At the r2SCAN level, Rh (fcc) sigma-9 (114)[1-10] symmetric tilt boundary containing Al (solute coverage of one atom per 1.23 nm²) (remark: only its sign was checked against measurements; the host has moments that may be an artifact; the fracture surfaces are metastable) shows a Rice-Wang embrittlement energy per solute atom, signed negative for embrittlers and positive for cohesion enhancers, solute at its lowest-energy site on either fracture surface of -0.27 eV and a solute-induced change in work of separation, with the solute at its most stable site on either fracture surface of -0.04 J/m^2. At the LAK on r2SCAN geometries level, an O atom (bonded to 1 In, 1 Ga and 2 Zn; 2.81 Å from the defect) at an O vacancy (charge +2; the missing O was bonded to 1 In and 3 Zn; nearest metals Zn at 2.2 Å, In at 2.4 Å, Zn at 2.8 Å, Ga at 3.0 Å and Zn at 3.0 Å) in amorphous oxide with a metal composition of In:Ga:Zn = 1:3:6 (remark: such values missed their lab check; a learned potential made the glass) shows a ¹⁷O QCC (C_Q) of -2.79 MHz. According to PBEsol, a perovskite CaTiO₃ supercell of 8 formula units with 2 Ca replaced by La and another 1 Ca removed (lowest arrangement found, stress-free, space group Pmm2, pseudocubic axes a ≤ b ≤ c) (remark: the same calculation in PBEsol on the r2SCAN+rVV10 structure missed its lab check) has a high-frequency dielectric constant along a of 5.96, an ε_∞ (E ∥ b) of 6.22 and a high-frequency relative permittivity parallel to the c axis of 5.76. At the HISS level, Be on Hf's site in monoclinic HfO2 (P21/c) (net spin 0 μB at charge 0 and 1 μB at charge -1, in a metastable form at charge 0) (remark: it has rearranged away from the named sites; the same atoms are lower as another defect; one charge is never the lowest (negative U)) shows a ΔQ (0/-1) of 5.29 amu^½ Å and a maximum ionic displacement between the 0 and -1 charge states of 0.49 Å. At the r2SCAN level, wurtzite-type GaN with magnesium substituted on 12.5% and germanium on 12.5% of the cation sites (stress-free, Ga₃₆Mg₆Ge₆N₄₈ SQS supercell, one configuration) (remark: not checked against measurements) shows a piezoelectrically stiffened longitudinal sound velocity along the c axis of 8.00 km s⁻¹. According to HSE06 + transition-state theory with r2SCAN prefactors, oxygen vacancy point defect in non-crystalline Ga₂O₃ (180-atom cell, configuration 8) (remark: a learned potential made the glass; not checked against measurements) has a log10 of the defect diffusion coefficient in cm²/s at 100 °C, with the Fermi level at the CBM and trapping at charge 0 of -38.0, a log10 of the defect diffusion coefficient in cm²/s at 200 °C, with the Fermi level at the CBM and trapping at charge 0 of -30.1, a log10 of the defect diffusion coefficient in cm²/s at 300 °C, with the Fermi level at the CBM and trapping at charge 0 of -24.9 and a log10 of the defect diffusion coefficient in cm²/s at 400 °C, with the Fermi level at the CBM and trapping at charge 0 of -21.4. According to scalar-relativistic MP2, the isolated neutral As–Se diatomic system (lowest electronic state found, head-on collision, vs. center-of-mass energy) (remark: not checked against measurements) has a classical turning point at 1 eV of 1.704 Å, a classical turning point at 3 eV of 1.644 Å, a classical turning point at 10 eV of 1.508 Å, a classical turning point at 30 eV of 1.313 Å, a classical turning point at 100 eV of 1.048 Å and a classical turning point at 300 eV of 0.815 Å. At the optB88-vdW//r2SCAN+rVV10 level, the reaction RuO4 → RuO4* (between the inhibitors) at a full inhibitor layer of butanethiol (bound by BuSH → C4H9S* + ½ H2; 5.7 per nm²) on bare ruthenium(0001) (surface cell area 1.57 nm²) (remark: not checked against measurements; the adsorbed precursor is ionized, so this holds only at about one per cell; the inhibitors move aside, over an unknown barrier; the top may be a constrained point on the way into the layer) shows a surface reaction barrier starting from the adsorbed state of 1.34 eV.